DFT results

- NbTi2Si2C5 in P3m1, trigonal: DFT (PBEsol) average DOS within approximately ±0.2 eV of the Fermi level 0.374 states/eV per atom, G_Hill 68.50 GPa, aggregate Young's modulus Y (VRH) 183.3 GPa, C11 324.1 GPa, C12 121.3 GPa, C13 126.4 GPa